Simulation summary

When the reaction H2O2 + Zn(OH)(OIn(OH)2(H2O))(H2O)2 → In(OH)2(OOH)(H2O) + Zn(OH)2(H2O)2 in water (undissociated molecules at 1 mol/L in pure water, no explicit solvent) is calculated with ωB97M-V/C-PCM//B3LYP-D4 (remark: checked against only a few measurements), the Gibbs energy of reaction at 25 °C is 92.7 kJ/mol.
We ran r2SCAN-D4/SMD//B3LYP-D4 on the aqueous reaction with reactants HCl and Si(OH)2(OSiH3)2 and products SiH3(OH) and SiCl(OH)2(OSiH3) (undissociated molecules at 1 mol/L in pure water, no explicit solvent) (remark: checked against only a few measurements) and found that its Gibbs energy of reaction at 25 °C is 16.8 kJ/mol.
When the aqueous reaction Si(OH)3(NHBH2) + H3PO4 → BH2(NH2) + Si(OH)3(OP(O)(OH)2) (undissociated molecules at 1 mol/L in pure water, no explicit solvent) is calculated with ωB97M-V/SMD//B3LYP-D4 (remark: checked against only a few measurements), the Gibbs energy of reaction at 25 °C is -50.0 kJ/mol and the electronic energy of reaction is -56.9 kJ/mol.
When the aqueous reaction SiF3(CH(SiH3)2) + H2O → SiF3(OH) + SiH3(CH2SiH3) (undissociated molecules at 1 mol/L in pure water, no explicit solvent) is calculated with ωB97M-V/C-PCM//B3LYP-D4 (remark: checked against only a few measurements), the Gibbs energy of reaction at 25 °C is -87.7 kJ/mol.